Relaxed structures from a DFT study of C on As's site at the Al core of the 90° Shockley partial in AlAs (F-43m)

They can include metastable forms and reference structures, such as a clean host or a free molecule. Learned potentials proposed many of the starting structures, and made any amorphous part.

The defect in the dipole's cell (Al288As287C, charge -1), relaxed in r2SCAN:
576
Lattice="19.6482 -19.728 0.0167 22.0094 19.728 -0.0284 0 0 16.0645" pbc="T T T"
As 20.435 -16.853 0.012
Al 22.732 -16.019 0.02
As 15.674 -13.56 0.01
As 22.63 -13.558 0.014
Al 17.999 -12.739 0.014
Al 24.919 -12.698 0.013
As 10.985 -10.258 0.025
As 17.977 -10.272 0.012
As 24.899 -10.25 0.01
Al 20.301 -9.451 0.013
Al 13.315 -9.411 0.014
Al 27.209 -9.444 0.006
As 20.347 -6.988 0.013
As 27.234 -6.994 0.013
As 13.352 -6.924 0.01
Al 15.715 -6.163 0.009
Al 22.67 -6.156 0.015
Al 29.547 -6.204 0.031
Al 8.633 -6.101 0.021
As 22.804 -3.693 0.015
As 29.608 -3.745 0.027
As 8.565 -3.631 0.029
Al 3.829 -2.865 0.016
Al 18.216 -2.882 0.01
Al 25.137 -2.861 0.019
As 18.513 -0.428 0.035
Al 1.103 0.417 0.011
Al 20.868 0.417 0.028
Al 14.272 0.61 0.016
As 35.467 2.824 -0.013
As 7.626 2.871 -0.001
As 21.165 2.869 0.011
As 14.275 3.001 -0.002
Al 16.628 3.724 0.006
Al 23.51 3.707 0.015
As 30.642 6.132 0.016
As 9.855 6.189 -0.007
As 16.713 6.166 0.008
As 23.624 6.17 0.009
Al 12.152 6.98 -0.004
Al 19.023 6.984 0.005
Al 25.963 6.987 0.015
Al 32.984 6.973 0
As 12.15 9.417 0.007
As 19.053 9.438 0.005
As 26.002 9.457 0.004
Al 14.463 10.191 0.013
Al 21.358 10.277 -0.002
Al 28.332 10.29 0.011
As 14.448 12.622 0.03
As 21.325 12.738 -0.011
As 28.318 12.763 -0.003
Al 16.726 13.481 -0.021
Al 23.634 13.567 -0.011
As 23.525 16.027 -0.024
As 3.446 -0.418 0.066
Al 8.082 0.424 0.065
Al 30.632 3.645 0.06
Al 31.937 -3.028 0.162
As 32.487 -0.621 0.551
As 34.784 -0.626 1.698
As 16.967 -16.85 2.011
Al 19.277 -16.02 2.02
As 19.169 -13.56 2.02
As 26.063 -13.523 2.007
Al 14.467 -12.767 2.02
Al 21.479 -12.733 2.021
As 14.472 -10.277 2.018
As 21.455 -10.274 2.019
As 28.333 -10.265 2.012
Al 16.81 -9.454 2.023
Al 30.644 -9.501 2.024
Al 9.826 -9.392 2.039
Al 23.763 -9.437 2.022
As 30.635 -7.071 2.036
As 16.861 -6.981 2.027
As 23.804 -6.982 2.02
As 9.842 -6.89 2.034
Al 19.202 -6.165 2.022
Al 26.117 -6.157 2.023
Al 12.178 -6.03 2.005
As 5.057 -3.658 2.03
As 19.339 -3.701 2.028
As 26.231 -3.701 2.026
As 12.247 -3.53 1.951
Al 35.146 -3.052 1.981
Al 14.662 -2.865 1.963
Al 21.687 -2.863 2.025
As 22.024 -0.412 2.015
As 28.86 -0.442 2.021
Al 4.642 0.436 2.038
Al 17.367 0.413 2.029
Al 24.411 0.417 1.999
Al 39.311 0.42 1.98
As 4.232 2.88 2.007
As 10.911 2.91 2.039
As 17.699 2.857 2.015
As 24.684 2.874 2.008
Al 34.171 3.569 2.002
Al 20.028 3.695 2.014
Al 27.065 3.664 2.029
Al 6.496 3.759 1.991
As 27.137 6.144 2.014
As 34.144 6.079 1.995
As 13.267 6.18 2.019
As 20.152 6.153 2.013
Al 8.704 7.027 1.984
Al 15.578 6.963 2.027
Al 22.472 6.995 2.014
Al 29.485 6.959 2.043
As 15.601 9.406 2.029
As 22.517 9.459 2.007
As 29.514 9.455 2.018
Al 17.896 10.246 2.013
Al 24.838 10.293 2.009
As 17.864 12.7 2.006
As 24.82 12.759 1.999
Al 20.153 13.548 1.996
Al 27.143 13.603 2.008
As 20.041 16.006 1.98
Al 22.327 16.85 1.98
As 21.998 19.305 1.984
Al 32.951 -6.353 2.069
Al 28.554 -2.895 2.051
Al 7.391 -2.787 2.085
As 14.974 -0.413 2.068
As 7.031 -0.335 2.13
As 31.747 2.804 2.087
Al 13.197 3.74 2.082
As 32.923 -3.954 2.153
Al 31.153 0.393 2.306
Al 10.934 0.471 2.377
C 11.793 -0.408 3.906
As 38.101 -0.419 3.926
Al 35.635 0.343 3.882
As 20.443 -16.851 4.023
Al 22.739 -16.014 4.032
As 15.662 -13.585 4.023
As 22.632 -13.557 4.029
Al 17.989 -12.753 4.026
Al 24.927 -12.722 4.029
As 10.988 -10.278 4.034
As 17.978 -10.286 4.025
As 24.898 -10.27 4.028
Al 20.301 -9.457 4.027
Al 13.31 -9.407 4.021
Al 27.2 -9.45 4.025
As 20.353 -6.995 4.025
As 27.218 -7.007 4.032
As 13.341 -6.912 4.009
Al 22.674 -6.155 4.028
Al 29.525 -6.216 4.043
Al 15.696 -6.12 4.026
Al 8.714 -5.935 4.037
As 36.277 -3.762 4.032
As 22.813 -3.698 4.026
As 15.784 -3.646 4.03
As 8.812 -3.399 4.039
Al 3.807 -2.868 4.024
Al 18.167 -2.87 4.022
Al 25.144 -2.857 4.044
Al 11.371 -2.365 3.972
As 3.47 -0.413 4.013
As 18.464 -0.417 4.044
As 25.487 -0.412 4.029
Al 1.136 0.422 3.998
Al 20.845 0.416 4.01
As 14.269 2.752 4.015
As 35.416 2.814 3.99
As 21.173 2.868 4.011
As 7.572 3.021 4.027
Al 16.556 3.648 4.027
Al 23.521 3.703 4.013
Al 37.754 3.668 3.983
Al 9.844 3.856 4.036
As 16.693 6.111 4.026
As 23.638 6.172 4.013
As 9.846 6.279 4
Al 32.982 6.948 4.014
Al 12.152 7.028 4.023
Al 19.001 6.958 4.02
Al 25.976 7.003 4.015
As 19.044 9.417 4.015
As 12.152 9.459 4.021
As 26.028 9.483 4.01
Al 14.466 10.215 4.045
Al 21.348 10.266 4.013
Al 28.362 10.339 4.018
As 21.317 12.728 4.003
As 28.389 12.838 4.007
Al 16.715 13.514 4.019
Al 23.624 13.562 4.002
As 23.511 16.021 3.988
Al 18.873 16.865 3.976
As 29.563 -3.786 4.068
Al 31.845 -2.965 4.129
As 32.276 -0.623 4.114
Al 13.648 0.272 4.073
Al 27.875 0.359 4.145
As 28.209 2.832 4.054
Al 30.614 3.598 4.123
As 30.643 6.098 4.066
As 14.448 12.642 4.072
Al 8.134 0.631 4.157
Al 10.587 0.458 5.245
Al 39.3 0.41 5.932
As 10.965 2.859 5.944
As 16.949 -16.858 6.021
Al 19.268 -16.031 6.03
As 19.164 -13.568 6.035
Al 14.489 -12.745 6.03
Al 21.476 -12.74 6.038
As 14.482 -10.264 6.023
As 21.451 -10.279 6.036
As 28.338 -10.249 6.037
Al 30.649 -9.475 6.045
Al 9.826 -9.396 6.036
Al 16.817 -9.449 6.027
Al 23.759 -9.44 6.034
As 16.865 -6.982 6.019
As 23.8 -6.985 6.037
As 9.844 -6.893 6.032
Al 19.202 -6.166 6.026
Al 26.112 -6.155 6.04
Al 12.18 -6.025 6.009
As 5.039 -3.68 6.019
As 19.332 -3.707 6.016
As 12.249 -3.525 6.008
Al 21.673 -2.869 6.021
Al 35.134 -2.909 6.036
Al 7.362 -2.792 5.993
As 34.879 -0.458 6.027
As 6.851 -0.37 6.035
As 21.979 -0.417 6.004
Al 4.545 0.429 6.035
Al 17.281 0.413 6.048
Al 24.321 0.424 6.006
As 17.714 2.85 6.022
As 4.214 2.883 6.028
As 24.659 2.88 6.024
Al 34.229 3.634 6.034
Al 13.229 3.723 5.99
Al 20.036 3.687 6.018
Al 27.029 3.698 6.035
Al 6.478 3.764 6.05
As 20.159 6.15 6.022
As 34.177 6.123 6.02
As 13.28 6.172 6.01
As 27.121 6.17 6.03
Al 8.703 7.042 6.016
Al 15.583 6.966 6.034
Al 22.478 6.988 6.019
As 15.608 9.41 6.047
As 22.518 9.452 6.017
As 29.51 9.465 6.028
Al 17.905 10.242 6.022
Al 24.838 10.283 6.016
As 17.877 12.69 6.014
As 24.813 12.748 6.006
Al 20.159 13.559 6.007
Al 27.135 13.588 6.004
As 20.045 16.02 5.985
Al 22.334 16.86 5.994
As 22.025 19.32 5.978
As 26.06 -13.515 6.051
As 30.647 -7.041 6.053
Al 32.948 -6.263 6.091
As 32.913 -3.837 6.145
As 26.231 -3.708 6.051
Al 14.651 -2.805 6.085
Al 28.529 -2.806 6.06
As 29.107 -0.451 6.079
As 14.878 -0.354 6.131
As 31.896 2.762 6.133
Al 29.471 6.975 6.05
Al 32.458 0.32 6.292
As 10.252 -0.404 7.618
Al 10.85 -2.782 7.938
Al 27.774 0.37 7.9
Al 36.014 0.405 7.942
As 20.437 -16.856 8.04
As 15.675 -13.556 8.043
As 22.63 -13.56 8.048
Al 18.001 -12.738 8.044
Al 24.917 -12.697 8.047
As 10.979 -10.273 8.046
As 17.976 -10.273 8.04
As 24.898 -10.249 8.046
Al 20.299 -9.452 8.043
Al 13.31 -9.424 8.027
Al 27.204 -9.435 8.043
As 20.34 -6.99 8.04
As 27.229 -6.99 8.049
As 13.354 -6.938 8.001
Al 15.712 -6.16 8.03
Al 22.661 -6.158 8.041
Al 8.616 -6.118 8.045
As 36.294 -3.798 8.012
As 8.531 -3.66 8.038
As 15.856 -3.705 8.029
As 22.778 -3.699 8.039
Al 3.838 -2.858 8.036
Al 18.208 -2.877 8.031
Al 25.101 -2.857 8.03
As 18.531 -0.43 7.989
As 25.404 -0.409 8.025
As 38.319 -0.433 8.004
Al 1.149 0.418 8.034
Al 7.972 0.417 8.049
Al 20.861 0.418 8.004
As 28.178 2.836 8.037
As 35.474 2.836 8.038
As 7.619 2.881 8.025
As 21.175 2.869 8.027
As 14.382 3.004 8.017
Al 9.878 3.743 7.954
Al 23.513 3.706 8.03
Al 37.79 3.707 8.016
Al 16.667 3.752 8.031
As 9.854 6.193 7.991
As 16.748 6.191 8.039
As 23.626 6.169 8.032
Al 12.151 6.993 8.014
Al 19.046 7.002 8.032
Al 25.96 6.989 8.038
Al 32.968 6.953 8.021
As 12.152 9.429 8.021
As 19.068 9.452 8.032
As 25.997 9.457 8.03
Al 21.37 10.286 8.024
Al 28.327 10.28 8.036
As 21.333 12.746 8.015
As 28.306 12.75 8.021
Al 16.726 13.489 8.021
Al 23.641 13.574 8.014
As 23.535 16.034 8
Al 18.897 16.83 8.008
Al 22.73 -16.022 8.051
Al 29.54 -6.199 8.059
As 29.592 -3.752 8.063
As 3.509 -0.405 8.086
Al 30.587 3.581 8.088
As 30.633 6.087 8.053
Al 14.457 10.225 8.051
As 14.436 12.665 8.083
Al 31.905 -3.027 8.216
Al 13.957 0.602 8.272
As 32.412 -0.616 8.684
Al 11.637 0.611 9.39
As 34.728 -0.614 9.762
As 12.256 -3.574 9.905
As 16.986 -16.842 10.042
As 26.066 -13.531 10.038
Al 14.462 -12.765 10.048
As 14.464 -10.275 10.045
As 28.338 -10.28 10.038
Al 16.806 -9.46 10.049
Al 30.652 -9.517 10.045
As 30.646 -7.09 10.05
As 16.854 -6.991 10.049
Al 19.191 -6.169 10.048
Al 12.189 -6.064 9.991
As 26.186 -3.714 10.045
Al 35.148 -3.035 10.023
Al 21.664 -2.865 10.047
Al 14.697 -2.839 10.012
As 28.75 -0.455 9.985
As 21.951 -0.41 10.035
Al 17.538 0.403 10.046
Al 24.29 0.436 10.018
Al 39.384 0.435 10.008
As 4.23 2.865 10.039
As 10.956 2.93 9.969
As 17.755 2.86 10.035
As 24.657 2.884 10.047
Al 34.177 3.576 10.033
Al 6.488 3.75 10.012
Al 20.061 3.702 10.042
Al 27.036 3.684 10.045
Al 13.218 3.802 9.995
As 34.133 6.081 10.027
As 13.289 6.233 10.039
As 20.173 6.16 10.041
As 27.122 6.158 10.05
Al 8.712 7.009 9.996
Al 15.6 6.989 10.041
Al 22.485 6.999 10.041
As 29.509 9.443 10.045
As 22.522 9.462 10.036
Al 17.912 10.254 10.041
Al 24.84 10.293 10.037
As 17.881 12.703 10.036
As 24.818 12.759 10.028
Al 20.17 13.549 10.027
Al 27.14 13.595 10.031
As 20.066 16.006 10.012
Al 22.351 16.851 10.012
As 22.062 19.31 10.022
Al 19.295 -16.017 10.052
As 19.174 -13.558 10.051
Al 21.483 -12.735 10.056
As 21.451 -10.276 10.052
Al 9.823 -9.407 10.06
Al 23.758 -9.442 10.055
As 23.788 -6.987 10.051
As 9.842 -6.91 10.051
Al 32.94 -6.307 10.134
Al 26.1 -6.171 10.053
As 5.05 -3.667 10.056
As 19.325 -3.706 10.051
Al 28.498 -2.917 10.054
Al 7.377 -2.798 10.082
As 15.27 -0.443 10.056
Al 4.692 0.425 10.09
As 31.738 2.767 10.149
Al 29.477 6.95 10.064
As 15.615 9.428 10.053
As 7.089 -0.342 10.209
As 32.895 -3.878 10.251
Al 31.015 0.388 10.425
As 11.77 -0.383 11.74
As 38.147 -0.421 11.932
Al 35.753 0.41 11.857
As 13.331 -6.91 12.036
As 29.482 -3.921 12.045
As 36.297 -3.773 12.048
Al 11.196 -2.77 11.976
As 25.359 -0.413 12.046
Al 1.179 0.424 12.045
Al 14.071 0.405 11.981
Al 27.679 0.407 11.974
As 14.312 2.867 11.989
As 35.45 2.856 12.016
As 7.568 2.986 12.047
Al 16.615 3.686 12.027
Al 37.789 3.699 12.01
Al 9.847 3.799 11.987
As 16.719 6.139 12.045
As 9.852 6.235 12.008
Al 12.15 7.023 12.039
Al 19.024 6.971 12.046
Al 32.977 6.956 12.043
As 19.057 9.425 12.045
As 26.017 9.48 12.046
Al 21.36 10.269 12.045
Al 28.352 10.318 12.045
As 21.329 12.729 12.036
As 28.363 12.808 12.036
Al 16.73 13.501 12.047
Al 23.634 13.561 12.036
As 23.525 16.021 12.025
Al 18.894 16.852 12.002
As 20.454 -16.853 12.061
Al 22.751 -16.026 12.069
As 15.669 -13.562 12.054
As 22.633 -13.569 12.063
Al 17.998 -12.744 12.056
Al 24.929 -12.739 12.06
As 10.983 -10.275 12.065
As 17.976 -10.28 12.056
As 24.887 -10.29 12.06
Al 20.298 -9.456 12.058
Al 27.193 -9.498 12.055
Al 13.307 -9.405 12.051
As 27.188 -7.059 12.058
As 20.34 -6.994 12.056
Al 29.504 -6.336 12.059
Al 22.659 -6.159 12.057
Al 15.697 -6.148 12.056
Al 8.688 -6.02 12.064
As 15.805 -3.682 12.056
As 22.781 -3.7 12.056
As 8.722 -3.503 12.069
Al 3.82 -2.872 12.059
Al 18.188 -2.875 12.06
Al 25.102 -2.871 12.052
As 3.518 -0.414 12.072
As 18.57 -0.43 12.092
Al 20.898 0.422 12.079
As 28.188 2.841 12.077
As 21.18 2.876 12.06
Al 23.516 3.717 12.055
As 30.634 6.107 12.098
As 23.634 6.181 12.053
Al 25.969 7.006 12.053
As 12.15 9.453 12.054
Al 14.468 10.204 12.068
As 14.459 12.633 12.098
Al 31.703 -3.052 12.249
Al 30.609 3.615 12.151
Al 8.075 0.594 12.343
As 31.171 -0.631 12.754
Al 10.406 0.647 13.492
As 28.891 -0.611 13.846
As 34.846 -0.483 13.889
Al 35.134 -2.947 14.035
Al 39.31 0.419 13.96
As 10.957 2.978 13.995
Al 13.233 3.753 13.975
As 13.283 6.191 14.04
As 34.189 6.162 14.049
Al 8.719 6.997 14.041
As 17.886 12.684 14.044
As 24.809 12.743 14.046
Al 20.167 13.553 14.039
Al 27.131 13.571 14.044
As 20.055 16.015 14.016
Al 22.342 16.857 14.027
As 22.024 19.316 13.998
As 16.958 -16.852 14.051
Al 19.277 -16.028 14.064
As 19.163 -13.566 14.067
As 26.066 -13.527 14.085
Al 14.502 -12.721 14.066
Al 21.475 -12.743 14.069
As 21.444 -10.283 14.067
As 28.343 -10.286 14.07
As 14.482 -10.242 14.062
Al 23.751 -9.454 14.065
Al 30.651 -9.503 14.086
Al 9.825 -9.405 14.075
Al 16.821 -9.447 14.065
As 30.644 -7.069 14.091
As 16.866 -6.983 14.059
As 23.778 -7.001 14.067
As 9.841 -6.909 14.073
Al 32.951 -6.309 14.114
Al 19.204 -6.166 14.067
Al 26.092 -6.205 14.068
Al 12.184 -6.062 14.069
As 26.161 -3.754 14.067
As 5.03 -3.699 14.062
As 19.341 -3.706 14.063
As 12.235 -3.566 14.083
Al 28.478 -3.033 14.05
Al 14.658 -2.878 14.084
Al 21.683 -2.866 14.071
Al 7.35 -2.832 14.071
As 15.05 -0.425 14.065
As 21.996 -0.414 14.092
Al 4.544 0.418 14.13
Al 17.432 0.414 14.079
Al 24.329 0.439 14.079
As 4.231 2.873 14.071
As 17.708 2.863 14.059
As 24.655 2.89 14.069
Al 20.039 3.696 14.064
Al 27.02 3.701 14.065
Al 34.268 3.689 14.062
Al 6.496 3.756 14.075
As 20.157 6.155 14.061
As 27.119 6.17 14.065
Al 15.592 6.965 14.051
Al 22.476 6.991 14.061
Al 29.465 6.988 14.082
As 15.615 9.402 14.069
As 22.515 9.452 14.056
As 29.504 9.471 14.061
Al 17.911 10.236 14.052
Al 24.836 10.279 14.056
As 32.919 -3.876 14.166
As 6.844 -0.422 14.199
As 31.937 2.83 14.159
Al 32.614 0.437 14.397
Al 35.96 0.381 15.881
As 36.292 -3.802 16.025
As 25.551 -0.413 16.016
As 38.278 -0.435 15.997
As 10.581 -0.287 16.046
Al 27.95 0.414 16.017
As 28.233 2.864 16.045
Al 9.868 3.746 16.04
Al 37.786 3.698 16.045
Al 18.892 16.828 16.026
As 15.858 -3.703 16.061
Al 10.894 -2.752 16.051
